DFT results

| Formula | System | Theory | Remark | Result |
|---|---|---|---|---|
| amorphous HfO2 with 6.7 OH per nm² | reaction O-H* + HfCpCl3 → O-HfCl3* + CpH (HfCpCl3 = trichloro(cyclopentadienyl)hafnium) at a full inhibitor layer of butanethiol (bound by BuSH + OH* → C4H9S* + H2O; 3.3 per nm²), 1.19 nm² cell | ωB97M-V//r2SCAN+rVV10 | not checked against measurements; an unconfirmed saddle; one patch of a glass that a learned potential made | transition-state level, with the zero of energy at the separated reactants 0.99 eV; barrier height measured from the adsorbed state 2.56 eV; shift of the transition-state energy by the inhibitor, inhibited less uninhibited surface, each at its best site 2.13 eV |
| Si(100)-(2×1), with one NH2 and one H on each dimer, and every NH2 on the same side of the row | reaction N-H* + MoCl5 → N-MoCl4* + HCl at a full inhibitor layer of butanethiol (bound by BuSH + NH2* → C4H9S* + NH3; 3.4 per nm²), less one molecule per cell,, 1.18 nm² cell | rev-vdW-DF2//r2SCAN+rVV10 | not checked against measurements | reaction energy from the separated reactants to the adsorbed products -0.28 eV; ΔEr for non-interacting reactants going to non-interacting products 0.02 eV |
| clean TiN (100) facet | reaction [C5H7O2]* + Ru(cymene)(chd) → [C5H7O2]Ru(cymene)* + chd (Ru(cymene)(chd) = (1,3-cyclohexadiene)(p-cymene)ruthenium) at a full inhibitor layer of acetylacetone (enol) (bound by Hacac → C5H7O2* + ½ H2; 3.4 per nm²), 1.78 nm² cell, gas at 10 Pa | transition-state theory on rev-vdW-DF2//r2SCAN+rVV10 | not checked against measurements; from a constrained structure, not a true saddle; with estimated vibrations | log10 of the reactive uptake coefficient at 250 °C -54.8 |
| methyl-functionalized amorphous SiO2 (model of SiOCH) with 2.8 Si-CH3/nm² and 1.4 OH/nm² | reaction O-H* + Mn(iPr-amd)2 → O-Mn(iPr-amd)* + HiPr-amd (Mn(iPr-amd)2 = bis(N,N'-diisopropylacetamidinato)manganese) at a full inhibitor layer of (dimethylamino)trimethylsilane (bound by SiMe3(NMe2) + H* → SiC3H9* + C2H7N; 0.7 per nm²), 1.45 nm² cell, gas at 10 Pa | transition-state theory on optB88-vdW//r2SCAN+rVV10 | not checked against measurements; one patch of a glass that a learned potential made; the slab may have a lower form; with estimated vibrations | kB T² d ln k_des/dT for the gaseous product at 250 °C 1.86 eV; common logarithm of k_des in s⁻¹ for the volatile product at 250 °C 1.9 |
| Ge(100)-(2×1) with H-Ge-Ge-H surface dimers (one H per dimer atom) | reaction Ge-H* + MoO2Cl2 → Ge-Cl* + MoHO2Cl, 1.28 nm² cell | optB88-vdW//r2SCAN+rVV10 | not checked against measurements | reaction energy from the separated reactants to the adsorbed products 0.06 eV; ΔEr for non-interacting reactants going to non-interacting products 0.58 eV; desorption energy of the gaseous by-product 0.52 eV |
| θ-TaN(0001), with a full layer of NH in the places of the next N | reaction N-H* + Ru(EtCp)2 → N-Ru(EtCp)* + EtCpH (Ru(EtCp)2 = bis(ethylcyclopentadienyl)ruthenium), 0.89 nm² cell, gas at 10 Pa | transition-state theory on rev-vdW-DF2//r2SCAN+rVV10 | this method missed its lab check on sticking probabilities; a structure isn't fully relaxed; crowded by its periodic images; its electronic state is in doubt | lg(r_net / s⁻¹) per site, competing pathways excluded, T = 150 °C -28.7; lg(r_net / s⁻¹) per site, competing pathways excluded, T = 250 °C -23.2; lg(r_net / s⁻¹) per site, competing pathways excluded, T = 350 °C -19.4; lg(r_net / s⁻¹) per site, competing pathways excluded, T = 450 °C -16.7 |
| pristine Mo(110) | reaction MoCl5 → MoCl4* + Cl* at a full inhibitor layer of FC6H4NH2 (bound by FC6H4NH2 → C6H5NF* + ½ H2; 2.6 per nm²), 1.54 nm² cell, gas at 10 Pa | transition-state theory on rev-vdW-DF2//r2SCAN+rVV10 | not checked against measurements; from a constrained structure, not a true saddle; the inhibitors move aside, over an unknown barrier; with estimated vibrations | log10 of the reactive uptake coefficient at 400 °C -0.7 |
| pristine Cu(111) | reaction Cu(dmap)2 → C10H23CuN2O2* + H* (by C-H scission; Cu(dmap)2 = bis(1-dimethylamino-2-propoxo)copper), 1.48 nm² cell | RPBE//r2SCAN+rVV10 | r2SCAN+rVV10 missed its lab check on barriers | transition-state level, with the zero of energy at the separated reactants 0.97 eV |
| β-Si3N4(0001) with 6.0 OH and 6.0 NH per nm², carrying the product of O-H* + Ru(dmpd)2 → O-Ru(dmpd)* + Hdmpd | reaction Ru(dmpd)* + H2 → RuH* + Hdmpd, 1.50 nm² cell, gas at 10 Pa | transition-state theory on rev-vdW-DF2//r2SCAN+rVV10 | not checked against measurements; the precursor's own reaction is doubtful; the slab has a lower form | kB T² d ln k_des/dT for the gaseous product at 250 °C 2.95 eV; common logarithm of k_des in s⁻¹ for the volatile product at 250 °C -7.6 |
| pristine W(110) | reaction C4H11OSi* → CH3* + C3H8OSi* at a full inhibitor layer of methoxytrimethylsilane (bound by SiMe3(OMe) → SiC4H11O* + ½ H2; 2.7 per nm²), 1.48 nm² cell | transition-state theory on rev-vdW-DF2//r2SCAN+rVV10 | r2SCAN+rVV10 missed its lab check on layers' densities and losses; other bonds change too; some of the layer's molecules broke further as it was packed; the products may lie far above their lowest places; with estimated vibrations | log10 kr (reverse reaction, kr in s⁻¹) at 250 °C -11.3 |
| hydroxylated (0001) surface of hexagonal La2O3 with 10.0 OH groups per nm² | reaction O-H* + HfCl4 → O-HfCl3* + HCl, 1.20 nm² cell, gas at 10 Pa | transition-state theory on r2SCAN+rVV10 | not checked against measurements; other bonds change too; the slab has a lower form; the surface has many forms, and lower ones may exist | log10 of the pre-exponential factor for product desorption in s⁻¹ at 250 °C 15.3; common logarithm of k_des in s⁻¹ for the volatile product at 250 °C 10.1 |
| bare Ru(0001) | reaction Hf(NMe2)4 → Hf(NMe2)3* + NMe2* (Hf(NMe2)4 = tetrakis(dimethylamido)hafnium) at a full inhibitor layer of pentanenitrile (bound by BuCN → C5H8N* + ½ H2; 2.5 per nm²), 1.57 nm² cell, gas at 10 Pa | transition-state theory on optB88-vdW//r2SCAN+rVV10 | not checked against measurements; an unconfirmed saddle; the inhibitors move aside, over an unknown barrier; the product can fall back, so it assumes a further step that takes 1 s; with estimated vibrations | lg(r_net / s⁻¹) per site, competing pathways excluded, T = 150 °C -21.5; lg(r_net / s⁻¹) per site, competing pathways excluded, T = 250 °C -21.2; lg(r_net / s⁻¹) per site, competing pathways excluded, T = 350 °C -21.0 |
| clean TiSi2(001) with the C54 structure | reaction C6H6N* + H2O → aniline + OH* at a full inhibitor layer of aniline (bound by aniline → C6H6N* + H*; 4.5 per nm²), 1.57 nm² cell | rev-vdW-DF2//r2SCAN+rVV10 | r2SCAN+rVV10 missed its lab check on layers' densities and losses; the slab has a lower form | reaction energy from the separated reactants to the adsorbed products -0.70 eV; ΔEr for non-interacting reactants going to non-interacting products 0.78 eV; desorption energy of the gaseous by-product 1.48 eV |
| amorphous TiO2 (4.1 OH per nm²) with Mo(NtBu)2(NMe2)2 chemisorbed at a surface O-H site as O-Mo(NtBu)2(NMe2)* after loss of one dimethylamine molecule | reaction Mo(NtBu)2(NMe2)* + H2 → MoH(NtBu)(NHtBu)(NMe2)* (with further changes of bonds), 1.46 nm² cell, gas at 10 Pa | transition-state theory on ωB97M-V//r2SCAN+rVV10 | not checked against measurements; one patch of a glass that a learned potential made; other bonds change too; the precursor's own reaction is doubtful; with estimated vibrations | log10 of the first-order rate constant for reaction of the adsorbed species, in s⁻¹, at 250 °C 6.4 |
| Si0.5Ge0.5(100) with Si-OH and Ge-H on every dimer, zigzagging between the two sides of the row | reaction Ge-H* + RuO4 → Ge-(RuO4·H)*, 1.22 nm² cell | optB88-vdW//r2SCAN+rVV10 | r2SCAN+rVV10 missed its lab check on barriers; its electronic state is in doubt; one random arrangement of the alloy | transition-state level, with the zero of energy at the separated reactants -0.80 eV |
| native cobalt oxide, modelled as wurtzite CoO(0001) with 5.7 bridging OH/nm² | reaction O-[C6H11]* + Ru(EtCp)2 → O-Ru(EtCp)* + [C6H11]EtCp* (Ru(EtCp)2 = bis(ethylcyclopentadienyl)ruthenium) at a full inhibitor layer of 3-hexyne (bound by hexyne + H* → C6H11*; 2.8 per nm²), less one molecule per cell,, 1.40 nm² cell | HSE06-D3(BJ)//r2SCAN+rVV10 | not checked against measurements; a higher saddle may lie on the way; an unconfirmed saddle | transition-state level, with the zero of energy at the separated reactants 2.76 eV; barrier height measured from the adsorbed state 3.68 eV |
| model native oxide of Mo: a-MoO3, 4.1 OH nm⁻² | reaction MoCl5 → MoCl4* + Cl* at a full inhibitor layer of pyridine (bound by pyridine → C5H4N* + H*; 2.0 per nm²), less one molecule per cell,, 1.46 nm² cell | optB88-vdW//r2SCAN+rVV10 | not checked against measurements; in the adsorbed product the ligand only bridges to the surface; one patch of a glass that a learned potential made | reaction energy from the separated reactants to the adsorbed products -1.56 eV |
| bare Pt(111) | reaction Ru(tmm)(CO)3 → C7H5O3Ru* + H* (by C-H scission; Ru(tmm)(CO)3 = tricarbonyl(trimethylenemethane)ruthenium) at a full inhibitor layer of 3-hexyne (bound by hexyne → C6H9* + ½ H2; 3.0 per nm²), 1.67 nm² cell | optB88-vdW//r2SCAN+rVV10 | not checked against measurements; an unconfirmed saddle | transition-state level, with the zero of energy at the separated reactants 2.20 eV; barrier height measured from the adsorbed state 2.98 eV; shift of the transition-state energy by the inhibitor, inhibited less uninhibited surface, each at its best site 4.41 eV |
| a-InGaZnO4 with a surface OH coverage of 6.9 per nm² | bis(cyclopentadienyl)ruthenium adsorbed, 1.16 nm² cell, gas at 10 Pa | transition-state theory on HSE06-D3(BJ)//r2SCAN+rVV10 | not checked against measurements; one patch of a glass that a learned potential made; the slab has a lower form | log10 θ_mol,eq (fractional, non-reactive) at 250 °C -3.0 |
| a-Al2O3 with a surface OH coverage of 7.2 per nm² | reaction O-[C8H11O2Si]* + MoCl5 → O-MoCl4* + [C8H11O2Si]Cl at a full inhibitor layer of trimethoxy(phenyl)silane (bound by SiPh(OMe)3 + H* → SiC8H11O2* + CH4O; 1.8 per nm²), less one molecule per cell,, 1.11 nm² cell | rev-vdW-DF2//r2SCAN+rVV10 | not checked against measurements; one patch of a glass that a learned potential made; the slab has a lower form | reaction energy from the separated reactants to the adsorbed products -1.94 eV; ΔEr for non-interacting reactants going to non-interacting products -0.28 eV |
| amorphous Ta2O5 with 4.7 OH/nm² after O-H* + Ru(dmpd)2 → O-Ru(dmpd)* + Hdmpd | reaction Ru(dmpd)* + H2 → RuH(dmpd)* + H* (with that H on an atom that held the fragment), 1.27 nm² cell | rev-vdW-DF2//r2SCAN+rVV10 | not checked against measurements; a lower path may exist; an unconfirmed saddle; one patch of a glass that a learned potential made; the precursor's own reaction is doubtful; the slab has a lower form | transition-state level, with the zero of energy at the separated reactants 0.74 eV |
| amorphous WO3 with an OH density of 4.1 nm⁻², as a model of native W oxide | bis(ethylbenzene)molybdenum adsorbed, 1.46 nm² cell, gas at 10 Pa | transition-state theory on rev-vdW-DF2//r2SCAN+rVV10 | not checked against measurements; an electron probably moves on adsorption; one patch of a glass that a learned potential made; the adsorbed molecule is an ion | log10 θ_mol,eq (fractional, non-reactive) at 250 °C -1.5 |